DFT results

| compound | symmetry | system | functional | remark | result |
|---|---|---|---|---|---|
| 4H-SiC | P63mc | vanadium (V, which isn't a vacancy) on Si's site next to interstitial F, 4H polytype, charge +1, spin 1/2, on the quasi-cubic site of Si, about C1 symmetry, nucleus: Si with 4 C at 1.87 to 1.89 Å, 3.22 Å from the atom with the most spin | DD-PBE0 on HSE06 geometries | - | net spin on the atom (in its Voronoi cell) 0.002 electrons |
| monoclinic hafnium(IV) oxide | P2₁/c | F_O–Y_Hf, charge -1, spin 1/2, on the O site with 3 Hf at a mean 2.08 Å, about C1 symmetry, nucleus: F with 2 Hf at 2.16 to 2.22 Å, 1 Y at 2.24 Å and 1 O at 2.47 Å, part of the defect, 2.16 Å from the atom with the most spin | PBEsol on HSE06 geometries | - | net spin on the atom (in its Voronoi cell) 0.009 electrons |
| hexagonal La2O3 | P-3m1 | Ge on La's site next to N on O's site, charge +3, spin 1/2, on the O site with 4 La at a mean 2.39 Å, about C1 symmetry, nucleus: N with 1 O at 1.35 Å, 1 Ge at 1.91 Å and 2 La at 2.71 to 2.86 Å, part of the defect and with the most spin | r²SCAN on HSE06 geometries | - | net spin on the atom (in its Voronoi cell) 0.624 electrons |
| diamond cubic Si | Fd-3m | Bi on Si's site next to Se on Si's site, charge 0, spin 1/2, about C3v symmetry, nucleus: Se with 3 Si at 2.42 to 2.44 Å and 1 Bi at 3.16 Å, part of the defect, 2.42 Å from the atom with the most spin | PBEsol on HSE06 geometries | probably depends on the cell's size | net spin on the atom (in its Voronoi cell) 0.034 electrons |
| rutile tin(IV) oxide | P4₂/mnm | Al_Sn–Al_Sn, charge 0, spin 1, about C1 symmetry, nucleus: Sn with 6 O at 2.06 to 2.10 Å, 3.54 Å from the atom with the most spin | PBEsol on HSE06 geometries | not a gapped ground state in this method | net spin on the atom (in its Voronoi cell) -0.002 electrons |
| GaP (gallium monophosphide) | - | N_P–V_Ga, charge -2, spin 1/2, about C1 symmetry, nucleus: P with 3 Ga at 2.34 to 2.37 Å, with the most spin | HSE06 | - | net spin on the atom (in its Voronoi cell) 0.411 electrons; net s spin on the atom (in its PAW sphere) 0.030 electrons; net p spin on the atom (in its PAW sphere) 0.218 electrons; net d spin on the atom (in its PAW sphere) -0.001 electrons |
| InP (indium monophosphide) | - | In_P defect, charge -1, spin 1/2, about Cs symmetry, nucleus: In with 3 P at 2.54 to 2.56 Å and 1 In at 2.79 Å, 2.79 Å from the atom with the most spin | DD-PBE0 on HSE06 geometries | - | net spin on the atom (in its Voronoi cell) 0.217 electrons |
| zinc-blende SiGe | F4̄3m | Mnᵢ defect, an ordered alloy, charge +1, spin 2, about C3v symmetry, nucleus: Ge with 4 Si at 2.40 Å, 4.8 Å from the atom with the most spin | PBEsol on HSE06 geometries | - | net spin on the atom (in its Voronoi cell) 0.004 electrons |